Calculated properties

Compound; Symmetry; Case; Functional; Remark; Result
Zr in place of one Mo atom in the top plane of the Mo(100) surface; -; -; r2SCAN+rVV10 on rescaled rev-vdW-DF2 geometries; the same calculation in rev-vdW-DF2 missed its lab check on pure metals; "Zr_Mo defect formation energy with chemical potentials from solid Zr and solid Mo -1.37 eV; energy change on moving the impurity to this site from an equivalent site 4.6 Å below the surface -1.62 eV"
Ge-doped BAs (F-43m, 5.7×10²⁰ cm⁻³, 1.56% of B sites substituted); -; periodically repeated neutral dopants, lattice constants fixed at the undoped r2SCAN values, no SOC; TASK on r2SCAN geometries; "the same calculation in HSE06 missed its lab check; the mass is rough, as the band is strongly mixed"; "electron optical mass 0.315 mₑ; bare free-carrier plasmon energy 1.58 eV"
thermal atomic layer deposition of NiSi on the Ni/Si-terminated NiSi(010) surface (axes b < a < c) using Ni(CH2CHCH2)2 followed by SiH3CH3; -; doses: 10 Pa for 2 s then 100 Pa for 10 s, with 5 s purges; a mean-field microkinetic model on RPBE//rev-vdW-DF2 (worse than guessing on published processes); "this model missed its lab check; growth from the precursor alone may be false; the precursor already loosens a ligand as it lands; the model has no sink for the precursor's carbon, so any that stays limits growth; saturation is unsure, as dense layers rebuild the surface; unlimited, CVD-like growth from an endless supply of gas, with solid C favoured; the amount may depend on the film's assumed reach; the precursor alone deposits more if its residues can form a compound"; "net Ni loading per cycle at T = 400 °C 320 atoms/nm²; net Si loading per cycle at T = 400 °C 380 atoms/nm²"
β-Si3N4; -; defect pair of Si on the N site and the H interstitial (Si_N–H_i), N site with 3 Si ligands, mean bond length 1.74 Å, net spin moment 0 μB when the charge is 0 and 1 μB when it is -1; r²SCAN; "one charge is never the lowest (negative U); such energies were too low in their lab check"; "vertical defect-to-conduction-band transition energy, initial charge -1 2.47 eV; photon energy of vertical emission on hole capture at charge -1, if radiative 2.51 eV"
O vacancy near the a-Al2O3/ZnO(11-20) interface; -; depth 3.5 Å in a-Al2O3 from interface 2, 3-fold Al-coordinated site, E_F = E_V(ZnO), O2 molecule as reference; HSE06; "one site in one model; a nearby site is lower; a lower state of another sort isn't counted; not converged with the cell's size; a lower structure may be missing; not checked against measurements"; E^f (q = +2) 0.32 eV
Al(CH3)3* → Al(CH3)2* + CH3* over Al-terminated θ-phase CuAl2(001), hfac precoverage 2.2 nm⁻²; -; 1.83 nm² cell, hfac: hexafluoroacetylacetonate; harmonic transition-state theory on optB88-vdW//rev-vdW-DF2; "the same calculation in rev-vdW-DF2 missed its lab check on clean surfaces' barriers; the layer rearranges into a lower form than its reference; the surface itself rearranges; the layer has a lower arrangement that the search missed; counts from the reactant's rearranged layer; the search may have missed a lower arrangement of the layer"; log10(k_rev/s⁻¹) at 300 °C, per site at unit coverages 4.1
amorphous indium-gallium oxide (1:5 In:Ga); -; "O atom (bonded to 2 In and 1 Ga; 3.28 Å from the defect) at an O vacancy (charge 0; the missing O was bonded to 1 In and 2 Ga; nearest metals Ga at 1.3 Å, Ga at 1.8 Å, In at 2.4 Å, Ga at 3.3 Å and Ga at 3.6 Å)"; HSE06 on r2SCAN geometries; "such values missed their lab check; a learned potential made the glass"; NQCC C_Q for ¹⁷O 4.75 MHz
baddeleyite (ZrO2); -; Cl replacing O (ClO), O site with 3 Zr ligands, mean bond length 2.09 Å, net spin moment 1 μB when the charge is +2 and 0 μB when it is +1; HISS; "one charge is never the lowest (negative U); such values missed their lab check"; "ħω_eff, charge state q = +2, along the +2/+1 configuration coordinate 30 meV; Franck–Condon shift d_FC in charge state +1, from the geometry of charge state +2 1.51 eV; Huang–Rhys factor on the q = +1 potential energy surface, starting from the q = +2 structure 42; ħω_eff, charge state q = +1, along the +2/+1 configuration coordinate 32 meV; emission bandwidth at 0 K for electron capture by a center of charge +2 0.58 eV"
cubic Y2O3; Ia-3; defect pair of Ge replacing Y and an O vacancy (GeY–VO), charge 0, spin 1/2, on the Y site with 6 O at a mean 2.28 Å, about C1 symmetry, nucleus: Y with 5 O at 2.17 to 2.31 Å, 3.71 Å from the atom with the most spin; r2SCAN on HSE06 geometries; "this charge is never the stable one; the isotropic part lacks core polarization"; "isotropic HFCC of ⁸⁹Y -25.3 MHz; anisotropic ⁸⁹Y hyperfine parameter b (A∥ = a + 2b) -3.23 MHz"
amorphous indium-gallium oxide (1:2 In:Ga); -; O atom (bonded to 1 In and 2 Ga at 1.83 to 2.12 Å) (the lower in coupling of 2 such), quenched structure 8, no defects; LAK on r2SCAN geometries; "such values missed their lab check; a learned potential made the glass"; NQCC C_Q for ¹⁷O 5.19 MHz
α-cristobalite SiO2(101) surface with 4.9 single silanols/nm²; -; "etch step (*CH2)(*O)2SiF + H(g) → (*CH2)(*O)SiHF + *O• (H• breaking the Si-O back bond, from the Si side; CH2 in place of one of the site's O neighbours), lateral cell size: 1.63 nm²"; HSE06-D3(BJ)//r2SCAN+rVV10; "this method missed its lab check on barriers; a lower path may exist; semilocal DFT tends to lower or remove radicals' barriers; the saddle may be that of another motion"; "activation energy E_a with respect to the adsorbed reactant state 2.13 eV; energy of the transition state with respect to the infinitely separated reactants 2.09 eV; reverse barrier 0.04 eV; overall energy barrier (largest rise from any state to a later one) 2.13 eV"
amorphous oxide with a metal composition of In:Ga:Zn = 3:2:1; -; "O atom (bonded to 3 In and 1 Zn; 2.80 Å from the defect) at an O vacancy holding two H (charge 0; as two H on metals; the missing O was bonded to 2 In, 1 Ga and 1 Zn; nearest metals Zn at 1.7 Å, Ga at 2.0 Å, In at 2.8 Å, In at 2.8 Å and In at 3.2 Å)"; HSE06 on r2SCAN geometries; "such values missed their lab check; a learned potential made the glass; includes a lasting rearrangement of the glass; the sign means little, as η is near 1"; NQCC C_Q for ¹⁷O -1.97 MHz